Simulation summary

formula, symmetry, system, theory, result, measured
GaRhO3, P6_3/mmc, temperature: 300, Boltzmann equation in r2SCAN, "κ_l,avg at room temperature (r²SCAN) 66.2 W/mK; minimum over directions of the lattice thermal conductivity κ_l at room temperature from r2SCAN Boltzmann transport 41.40 W/mK; r2SCAN Boltzmann-transport lattice thermal conductivity anisotropy (highest/lowest direction) at room temperature 1.90; mean relative phonon linewidth at room temperature (BTE, r2SCAN) 0.7 %; off-diagonal fraction κ_OD/κ_L at room temperature (BTE, r2SCAN) 0.0 %", -
CeInNSe2, P4/nmm, -, Boltzmann equation in r2SCAN, "κ_l,avg at room temperature (r²SCAN) 2.22 W/mK", -
CuGaSnS4, I-4, temperature: 300, Boltzmann equation in r2SCAN, "κ_l,avg at room temperature (r²SCAN) 8.9 W/mK; minimum over directions of the lattice thermal conductivity κ_l at room temperature from r2SCAN Boltzmann transport 7.89 W/mK; r2SCAN Boltzmann-transport lattice thermal conductivity anisotropy (highest/lowest direction) at room temperature 1.40; mean relative phonon linewidth at room temperature (BTE, r2SCAN) 1.7 %; off-diagonal fraction κ_OD/κ_L at room temperature (BTE, r2SCAN) 1 %", -
Nd2Zr2O7, Fd-3m, temperature: 300, Boltzmann equation in r2SCAN, "κ_l,avg at room temperature (r²SCAN) 1.62 W/mK; minimum over directions of the lattice thermal conductivity κ_l at room temperature from r2SCAN Boltzmann transport 1.62 W/mK; r2SCAN Boltzmann-transport lattice thermal conductivity anisotropy (highest/lowest direction) at room temperature 1.00; mode-averaged phonon linewidth normalized by frequency at room temperature with the r2SCAN meta-GGA 7.5 %; off-diagonal fraction κ_OD/κ_L at room temperature (BTE, r2SCAN) 36 %", "thermal conductivity 1.42 W/(m K) (pyrochlore, ceramic, 293 K, approximate value)"
ScAlCO, P3m1, temperature: 300, Boltzmann equation in r2SCAN, "κ_l,avg at room temperature (r²SCAN) 29.3 W/mK; minimum over directions of the lattice thermal conductivity κ_l at room temperature from r2SCAN Boltzmann transport 27.95 W/mK; r2SCAN Boltzmann-transport lattice thermal conductivity anisotropy (highest/lowest direction) at room temperature 1.07; mean relative phonon linewidth at room temperature (BTE, r2SCAN) 0.9 %; off-diagonal fraction κ_OD/κ_L at room temperature (BTE, r2SCAN) 0.0 %", -
Ba4Ti3O10, Fmm2, -, Boltzmann equation in r2SCAN, "κ_l,avg at room temperature (r²SCAN) 3.5 W/mK", -
chalcopyrite BeSiAs2, I-42d, temperature: 300, Boltzmann equation in r2SCAN, "κ_l,avg at room temperature (r²SCAN) 124 W/mK; minimum over directions of the lattice thermal conductivity κ_l at room temperature from r2SCAN Boltzmann transport 123.52 W/mK; r2SCAN Boltzmann-transport lattice thermal conductivity anisotropy (highest/lowest direction) at room temperature 1.01; mean relative phonon linewidth at room temperature (BTE, r2SCAN) 0.2 %; off-diagonal fraction κ_OD/κ_L at room temperature (BTE, r2SCAN) 0.0 %", -
LiBiF4, I4_1/a, temperature: 300, Boltzmann equation in r2SCAN, "κ_l,avg at room temperature (r²SCAN) 2.1 W/mK; minimum over directions of the lattice thermal conductivity κ_l at room temperature from r2SCAN Boltzmann transport 1.98 W/mK; r2SCAN Boltzmann-transport lattice thermal conductivity anisotropy (highest/lowest direction) at room temperature 1.17; mean relative phonon linewidth at room temperature (BTE, r2SCAN) 6.5 %; off-diagonal fraction κ_OD/κ_L at room temperature (BTE, r2SCAN) 27 %", -
KReO4, I41/a, temperature: 300, Boltzmann equation in r2SCAN, "κ_l,avg at room temperature (r²SCAN) 0.95 W/mK", -
CuGa3P2S2, Pmn2_1, temperature: 300, Boltzmann equation in r2SCAN, "κ_l,avg at room temperature (r²SCAN) 14.8 W/mK", -
half-Heusler YPtSb, -, -, Boltzmann equation in r2SCAN, "κ_l,avg at room temperature (r²SCAN) 4.18 W/mK", -
Ba2ZnTeO6, Fm-3m, temperature: 300, Boltzmann equation in r2SCAN, "κ_l,avg at room temperature (r²SCAN) 4.41 W/mK; minimum over directions of the lattice thermal conductivity κ_l at room temperature from r2SCAN Boltzmann transport 4.41 W/mK; r2SCAN Boltzmann-transport lattice thermal conductivity anisotropy (highest/lowest direction) at room temperature 1.00; off-diagonal fraction κ_OD/κ_L at room temperature (BTE, r2SCAN) 6 %", -
Sm3Ga5SnO14, P3, temperature: 300, Boltzmann equation in r2SCAN, "κ_l,avg at room temperature (r²SCAN) 1.59 W/mK; minimum over directions of the lattice thermal conductivity κ_l at room temperature from r2SCAN Boltzmann transport 1.37 W/mK; r2SCAN Boltzmann-transport lattice thermal conductivity anisotropy (highest/lowest direction) at room temperature 1.48; mode-averaged phonon linewidth normalized by frequency at room temperature with the r2SCAN meta-GGA 3.2 %; off-diagonal fraction κ_OD/κ_L at room temperature (BTE, r2SCAN) 34 %", -
Zn3WN4, I-42m, temperature: 300, Boltzmann equation in r2SCAN, "κ_l,avg at room temperature (r²SCAN) 42.2 W/mK; minimum over directions of the lattice thermal conductivity κ_l at room temperature from r2SCAN Boltzmann transport 41.74 W/mK; r2SCAN Boltzmann-transport lattice thermal conductivity anisotropy (highest/lowest direction) at room temperature 1.03; mean relative phonon linewidth at room temperature (BTE, r2SCAN) 0.6 %; off-diagonal fraction κ_OD/κ_L at room temperature (BTE, r2SCAN) 0.0 %", -
Cu2GaAlS4, I-4, temperature: 300, Boltzmann equation in r2SCAN, "κ_l,avg at room temperature (r²SCAN) 8.3 W/mK; minimum over directions of the lattice thermal conductivity κ_l at room temperature from r2SCAN Boltzmann transport 8.01 W/mK; r2SCAN Boltzmann-transport lattice thermal conductivity anisotropy (highest/lowest direction) at room temperature 1.05; mean relative phonon linewidth at room temperature (BTE, r2SCAN) 2.6 %; off-diagonal fraction κ_OD/κ_L at room temperature (BTE, r2SCAN) 1 %", -
Al2WO6, P-31m, temperature: 300, Boltzmann equation in r2SCAN, "κ_l,avg at room temperature (r²SCAN) 22.5 W/mK; minimum over directions of the lattice thermal conductivity κ_l at room temperature from r2SCAN Boltzmann transport 20.98 W/mK; r2SCAN Boltzmann-transport lattice thermal conductivity anisotropy (highest/lowest direction) at room temperature 1.21; mean relative phonon linewidth at room temperature (BTE, r2SCAN) 0.9 %; off-diagonal fraction κ_OD/κ_L at room temperature (BTE, r2SCAN) 2 %", -
Rh2O3(II), -, -, Boltzmann equation in r2SCAN, "κ_l,avg at room temperature (r²SCAN) 48.6 W/mK", -
PbAs2O6, P-31m, temperature: 300, Boltzmann equation in r2SCAN, "κ_l,avg at room temperature (r²SCAN) 8.1 W/mK; minimum over directions of the lattice thermal conductivity κ_l at room temperature from r2SCAN Boltzmann transport 3.50 W/mK; r2SCAN Boltzmann-transport lattice thermal conductivity anisotropy (highest/lowest direction) at room temperature 2.99; mean relative phonon linewidth at room temperature (BTE, r2SCAN) 1.3 %; off-diagonal fraction κ_OD/κ_L at room temperature (BTE, r2SCAN) 3 %", -
Be2TiO4, P2_12_12, temperature: 300, Boltzmann equation in r2SCAN, "κ_l,avg at room temperature (r²SCAN) 12.5 W/mK", -
scheelite-type SrZnF4, -, temperature: 300, Boltzmann equation in r2SCAN, "κ_l,avg at room temperature (r²SCAN) 1.91 W/mK; minimum over directions of the lattice thermal conductivity κ_l at room temperature from r2SCAN Boltzmann transport 1.72 W/mK; r2SCAN Boltzmann-transport lattice thermal conductivity anisotropy (highest/lowest direction) at room temperature 1.16; mean relative phonon linewidth at room temperature (BTE, r2SCAN) 5.4 %; off-diagonal fraction κ_OD/κ_L at room temperature (BTE, r2SCAN) 24 %", -
dolomite-type BaTi(BO3)2, R-3, temperature: 300, Boltzmann equation in r2SCAN, "κ_l,avg at room temperature (r²SCAN) 2.59 W/mK", -
delafossite CuRhO2, -, temperature: 300, Boltzmann equation in r2SCAN, "κ_l,avg at room temperature (r²SCAN) 80.5 W/mK", -
orthorhombic ZnSnN2, Pna2_1, temperature: 300, Boltzmann equation in r2SCAN, "κ_l,avg at room temperature (r²SCAN) 45.4 W/mK; minimum over directions of the lattice thermal conductivity κ_l at room temperature from r2SCAN Boltzmann transport 44.31 W/mK; r2SCAN Boltzmann-transport lattice thermal conductivity anisotropy (highest/lowest direction) at room temperature 1.05; mean relative phonon linewidth at room temperature (BTE, r2SCAN) 0.4 %; off-diagonal fraction κ_OD/κ_L at room temperature (BTE, r2SCAN) 0.0 %", -
KNa3S4, P-3m1, temperature: 300, Boltzmann equation in r2SCAN, "κ_l,avg at room temperature (r²SCAN) 1.58 W/mK", -